{"formula": "orthorhombic NbRh3Co3Al", "sg": "Amm2", "xc": "r²SCAN+rVV10", "electronic DOS in a window of about ±0.4 eV centered on the Fermi energy [states/eV per atom]": 0.964}
{"formula": "tetragonal MgYSc4", "sg": "P4/mmm", "xc": "r2SCAN", "formation energy per atom [eV atom⁻¹]": 0.02}
{"formula": "tetragonal Sr2CrTaO6", "sg": "I4/m", "case": "v_{O}^0 (6-fold site), 30-atom simulation cell", "xc": "r2SCAN", "remark": "not the ground state", "mean radial displacement of the defect's first coordination shell (positive outward) [Å]": -0.042, "maximum host-atom displacement [Å]": 0.111}
{"formula": "rhombohedral Ga5Al3As8", "sg": "R3m", "case": "Al_{As}^0 (site 6 of 8), 48-atom simulation cell", "xc": "r2SCAN", "calculated largest energy gap near the Fermi level [eV]": 0.416, "calculated E_LUMO − E_HOMO [eV]": 0.000}
{"formula": "NbMo2Se4Te2", "case": "two-dimensional (2D) nanosheet", "xc": "AM05", "remark": "doubtful: the cell's symmetry or starting geometry may have kept it from a lower structure", "electron work function [eV]": 5.10}
{"formula": "tetragonal BaPbCl4", "sg": "P4/mmm", "case": "(1 0 1) surface, 16.3 Å thick layer", "xc": "v2-sregTM", "electron affinity [eV]": 3.72}
{"formula": "rhombohedral LiMgH3", "sg": "R-3", "case": "Zn_{Li}, substitution level 1/8", "xc": "WC", "remark": "doubtful", "total spin moment per cell [Bohr magnetons]": 0.354, "max. atomic spin moment ms [Bohr magnetons]": 0.092}
{"formula": "PtPd4AgAu3", "sg": "Imm2", "xc": "PET-OMAD-S (machine-learned potential)", "formation energy per atom [eV atom⁻¹]": -0.05}
{"formula": "rhombohedral HfTeHI", "sg": "R3m", "case": "I_{Te}^0, 28-atom simulation cell, with respect to the elemental phases", "xc": "HSE06+D3(BJ)", "remark": "doubtful: it includes the strain energy of another functional's geometry", "formation enthalpy [eV]": 0.79}
{"formula": "Mg4CuO5", "sg": "I4/mmm", "case": "(110) surface, 6.3 Å film", "xc": "HSEsol", "net magnetization [Bohr magnetons per atom]": 0.10}
{"formula": "La4Pd2Sn5", "sg": "C2/m", "xc": "PBEsol", "incompressibility [GPa]": 72}
{"formula": "monoclinic Zn2Si2As3Sb", "sg": "C2", "case": "Bi_{Sb}, substitution level 1/4", "xc": "GW (G₀W₀@HSE06)", "calculated largest energy gap near the Fermi level [eV]": 1.287, "calculated E_LUMO − E_HOMO [eV]": 1.287}